Calculated properties

compound & system & method & remark & shortest Mo-Si distance (adsorbate Mo, surface Si) [Å] & shortest Mo_ads–Mo_surf distance [Å] & shortest O-Si distance (adsorbate O, surface Si) [Å] & r(Mo–O) within the adsorbate [Å] \\
\hline
MoO* on Si-terminated tetragonal MoSi₂(112) with O* preadsorbed at 12.1 nm⁻² & 1.24 nm² surface supercell & rev-vdW-DF2 & the surface itself rearranges; the layer rearranges into a higher form than its reference, and a lower one may exist; an adsorbed atom has sunk below the surface; the layer has a lower arrangement that the search missed; may include a further rebuilding of the surface & 2.36 & 3.15 & 1.67 & 1.89 \\